Compound & Symmetry & Theory & Remark & Highest-frequency Γ mode without LO–TO splitting [cm-1] \\
\hline
Bi$_3$SnO$_7$ & C222$_1$ & r²SCAN & has imaginary modes; without LO-TO splitting & 696 \\
SnGeO3 & C2/c & r²SCAN & without LO-TO splitting & 941 \\
Ba2CaAs2 & P21/c & r²SCAN+rVV10 & without LO-TO splitting & 248 \\
LaPSe$_4$ & P2$_1$/m & r²SCAN+rVV10 & has imaginary modes; without LO-TO splitting & 473 \\
ammonium aluminium carbonate hydroxide & Pnma & r²SCAN+rVV10 & without LO-TO splitting & 3590 \\
Ni(VO)$_2$(PO$_4$)$_2$·4H$_2$O & I4/m & r²SCAN+U & without LO-TO splitting & 3525 \\
Ag$_2$MnSnTe$_4$ & I$\bar{4}$2m & r²SCAN+rVV10 & without LO-TO splitting & 195 \\
PbPtBr$_6$ & C2/c & r²SCAN+rVV10 & has imaginary modes; without LO-TO splitting & 237 \\
lithium aluminum ditelluride & I$\bar{4}$2d & r²SCAN+rVV10 & without LO-TO splitting & 343 \\
K$_2$ThSeS$_2$ & C2/m & r²SCAN+rVV10 & without LO-TO splitting & 278 \\
Hf$_2$ZrPt$_4$Sb$_4$ & I$\bar{4}$2m & r²SCAN & without LO-TO splitting & 221 \\
KLiThSe$_3$ & Cmcm & r²SCAN+rVV10 & without LO-TO splitting & 422 \\
GdBO3 & C2/c & r²SCAN & without LO-TO splitting & 1183 \\
Sr2PtH6 & Cmce & r²SCAN & without LO-TO splitting & 2056 \\
In$_2$O(PO$_4$) & P$\bar{1}$ & r²SCAN & without LO-TO splitting & 1062 \\
BiAlO3 & Pmc21 & r²SCAN & without LO-TO splitting & 754 \\